Computed values

* rhombohedral In₂PAs (R3m, #160), +3% biaxial strain in the (0001) plane: PBEsol+D3 volume 27.9 Å³/atom
* cubic Hf₃SnO₈ (hafnium tin oxide) (P4̄3m, #215): DFT-r2SCAN volume 10.9 Å³/atom
* Fe2P-type Pt₂Ge: optB88-vdW volume 16.1 Å³/atom
* Sc2S (I4/mmm): rMS-RPBEl volume 18.2 Å³/atom
* HfZr5Ga3N3 (Cm): DFT-PBEsol volume 15.7 Å³/atom
* cubic NaMgRhH₆ (sodium magnesium rhodium hydride) (F4̄3m, #216): DFT-r2SCAN volume 8.7 Å³/atom
* orthorhombic ZrSi₂C₃ (Imm2, #44), -3.6% biaxial strain in the (100) plane: DFT-PBEsol volume 11.4 Å³/atom
* tetragonal MgPt₆Si (magnesium platinum silicide) (P4/mmm, #123): HSE03+SOC volume 14.7 Å³/atom
* cubic AlAu₃ intermetallic (Pm3̄m, #221): DFT-r2SCAN volume 16.8 Å³/atom
* trigonal CsCaLaCl₆ (cesium calcium lanthanum chloride) (P312, #149): DFT-PBEsol volume 37.1 Å³/atom
* cubic NdNi₄In intermetallic (F4̄3m, #216): SevenNet-0 (machine-learned potential) volume 15.2 Å³/atom
* trigonal GaAlBP₃ (P3m1, #156), at 4 GPa: DFT (LDA) volume 16.5 Å³/atom
* orthorhombic Ta₆NiPt₃ intermetallic (Amm2, #38), -0.75% biaxial strain in the (100) plane: EAM (force field) volume 16.6 Å³/atom
* YSeO3F (P21/m), -0.75% uniaxial strain along [100]: PET-MAD-S 1.6 (machine-learned potential) volume 16.7 Å³/atom
* SnGe2Si5 (Pmm2), -2.4% biaxial strain in the (100) plane: DFT (LDA) volume 21.1 Å³/atom
* YAgS2 (P2/m): HISS volume 23.4 Å³/atom